[DFT-r2SCAN] ordered Mg0.375Zn0.625Se0.5Te0.5 (space group Pm), substitutional Cd on the Zn site (Cd_Zn) (site 1 of 5), on 1 of 10 sublattice sites: a = 10.14 angstrom, cell parameter along the b axis = 4.269 angstrom, c-axis length = 10.17 angstrom, mean distance between the dopant and its 4 nearest neighbours = 2.762 angstrom, relative change in volume per atom = 1.331 %
[DFT-r2SCAN] In3PtY4 (space group P4/mmm), substitutional Ag on the Pt site (Ag_Pt), on 1 of 4 sublattice sites: a = 3.562 angstrom, c-axis length = 15.97 angstrom, mean distance between the dopant and its 8 nearest neighbours = 3.080 angstrom, relative change in volume per atom = 0.681 %
[DFT-r2SCAN] Pb2HgSr4 (space group R-3m): a = 5.717 angstrom, c-axis length = 27.99 angstrom
[DFT-r2SCAN] Mo (space group Im-3m), Pd at a substitutional site (Pd_Mo), on 1 of 32 sublattice sites: a = 3.149 angstrom, mean distance between the dopant and its 8 nearest neighbours = 2.783 angstrom, relative change in volume per atom = -0.140 %
[DFT-r2SCAN] W5V4 (space group I4/mmm), substitutional Ti on the vanadium site (Ti_V), 8.33% Ti substitution: a = 9.259 angstrom, c-axis length = 3.100 angstrom, mean distance between the dopant and its 8 nearest neighbours = 2.701 angstrom, relative change in volume per atom = 0.818 %
[DFT-r2SCAN] Rh2IrTi3 (space group P4/mmm), substitutional Mg on the Ti site (Mg_Ti) (next to 4 Ir, 4 Rh and 4 Ti), on 1 of 12 sublattice sites: a = 2.951 angstrom, c-axis length = 10.16 angstrom, mean distance between the dopant and its 12 nearest neighbours = 2.779 angstrom, relative change in volume per atom = -0.114 %
[DFT-PBEsol] FeCo2NiSe6 (space group R3): a = 5.986 angstrom, c-axis length = 15.54 angstrom
[DFT-HSE06] SrMoO4 (space group C2/c), Zr substituting for Mo, 1 in 4: a = 5.512 angstrom, c-axis length = 11.96 angstrom, mean distance between the dopant and its 4 nearest neighbours = 1.997 angstrom, relative change in volume per atom = 2.140 %
[DFT-r2SCAN] Ir5Ta3 (space group Cmmm): a = 7.729 angstrom, cell parameter along the b axis = 8.064 angstrom, c-axis length = 3.964 angstrom
[DFT-r2SCAN] Zn3AgPt12 (space group P4/mmm): a = 3.917 angstrom, c-axis length = 15.62 angstrom
[DFT-r2SCAN] Al3Ti2Zr2 (space group Cmmm): a = 5.280 angstrom, cell parameter along the b axis = 9.146 angstrom, c-axis length = 5.203 angstrom, calculated density = 4.747 g/cm³, average nearest-neighbor distance = 2.695 angstrom, avg. distance from Zr to its 15 NNs = 3.130 angstrom
[DFT-PBEsol] Sn8La2Mg (space group Cmmm): a = 6.671 angstrom, cell parameter along the b axis = 6.682 angstrom, c-axis length = 13.18 angstrom
[DFT-r2SCAN] cubic perovskite TaKO3, substitutional Zr on the Ta site (Zr_Ta), on 1 of 8 sublattice sites: a = 4.015 angstrom, mean distance between the dopant and its 6 nearest neighbours = 2.077 angstrom, relative change in volume per atom = 1.858 %
[DFT-PBEsol] Al2AsSb (space group C2/m): a = 6.520 angstrom, cell parameter along the b axis = 3.812 angstrom, c-axis length = 6.963 angstrom
[DFT-r2SCAN] TiSnBa2O6 (space group Fm-3m): a = 8.132 angstrom
[DFT-r2SCAN] ordered Sn0.5Si1.5GeC (space group P3m1), substitutional Al on the Si site (Al_Si) (next to 3 C and 1 Ge), on 1 of 12 sublattice sites: a = 3.600 angstrom, c-axis length = 12.13 angstrom, mean distance between the dopant and its 4 nearest neighbours = 2.286 angstrom, relative change in volume per atom = 0.118 %
[r2SCAN+D3(BJ)] ordered In0.25Ga0.75Se (space group P1): a = 7.624 angstrom, cell parameter along the b axis = 7.637 angstrom, c-axis length = 16.73 angstrom
[DFT-r2SCAN] Pd2AgSe4 (space group Fd-3m): a = 10.75 angstrom
[DFT-r2SCAN] Al3Cu (space group P-3m1), substitutional In on the Al site (In_Al) (site 5 of 7), 8.33% In substitution: a = 2.845 angstrom, c-axis length = 34.87 angstrom, mean distance between the dopant and its 12 nearest neighbours = 2.927 angstrom, relative change in volume per atom = 4.176 %
[DFT-r2SCAN] ordered Cd0.25Zn0.75Se (space group Amm2), substitutional Te on the Se site (Te_Se) (next to 2 Cd and 2 Zn), on 1 of 16 sublattice sites: a = 4.094 angstrom, cell parameter along the b axis = 8.237 angstrom, c-axis length = 11.65 angstrom, mean distance between the dopant and its 4 nearest neighbours = 2.660 angstrom, relative change in volume per atom = 1.473 %
[DFT-r2SCAN] Ag3Pd2Mg4 (space group P-3m1): a = 4.545 angstrom, c-axis length = 8.518 angstrom, calculated density = 6.905 g/cm³, average nearest-neighbor distance = 2.771 angstrom, shortest interatomic contact = 2.750 angstrom
[DFT-r2SCAN] Y2IrIn (space group P4/mmm): a = 3.437 angstrom, c-axis length = 7.914 angstrom
[DFT-HSE06] Rb2SeBr4 (space group I4/mmm), substitutional I on the Br site (I_Br), on 1 of 16 sublattice sites: a = 7.822 angstrom, c-axis length = 9.275 angstrom, average distance from the dopant site to its nearest neighbor = 2.738 angstrom, relative change in volume per atom = 1.496 %
[DFT-r2SCAN] AuAg2 (space group P-62m), Li substituting for Au (site 1 of 2), 1 in 9: a = 8.019 angstrom, c-axis length = 2.817 angstrom, mean distance between the dopant and its 11 nearest neighbours = 2.806 angstrom, relative change in volume per atom = -0.890 %
[DFT-r2SCAN] pyrite-type RuS2, substitutional Cl on the S site (Cl_S), on 1 of 16 sublattice sites: a = 5.652 angstrom, mean distance between the dopant and its 4 nearest neighbours = 2.459 angstrom, relative change in volume per atom = 1.136 %
[DFT-r2SCAN] beta-Ge3N4 (space group P6_3/m), substitutional Si on the N site (Si_N) (site 2 of 2), on 1 of 16 sublattice sites: a = 8.307 angstrom, c-axis length = 3.068 angstrom, mean distance between the dopant and its 3 nearest neighbours = 2.156 angstrom, relative change in volume per atom = 5.926 %
[DFT-r2SCAN] ε-Ti2N (space group P4_2/mnm), substitutional Ce on the Ti site (Ce_Ti), 6.25% Ce substitution: a = 5.009 angstrom, c-axis length = 3.062 angstrom, mean distance between the dopant and its 3 nearest neighbours = 2.319 angstrom, relative change in volume per atom = 4.333 %
[DFT-r2SCAN] WTa2CN2 (space group P1): a = 2.886 angstrom, cell parameter along the b axis = 5.163 angstrom, c-axis length = 5.228 angstrom
[DFT-HSE06] Na3POS3 (space group Cmc21), N substituting for O, 1 in 4: a = 9.552 angstrom, cell parameter along the b axis = 11.62 angstrom, c-axis length = 5.991 angstrom, average distance from the dopant site to its nearest neighbor = 1.599 angstrom, relative change in volume per atom = 0.952 %
[DFT-r2SCAN] CoHfSr4O8 (space group Cmmm): a = 5.522 angstrom, cell parameter along the b axis = 12.63 angstrom, c-axis length = 5.498 angstrom
[DFT-r2SCAN] AlBa2 (space group P-62m), substitutional Sn on the Al site (Sn_Al) (3-fold site), 11.1% Sn substitution: a = 9.012 angstrom, c-axis length = 5.611 angstrom, mean distance between the dopant and its 3 nearest neighbours = 3.480 angstrom, relative change in volume per atom = 0.109 %
[DFT-r2SCAN] ordered Mg0.75Cd0.125Zn0.125O (space group C2/m): a = 19.96 angstrom, cell parameter along the b axis = 3.021 angstrom, c-axis length = 5.246 angstrom, lattice angle β of the conventional cell = 95.16 deg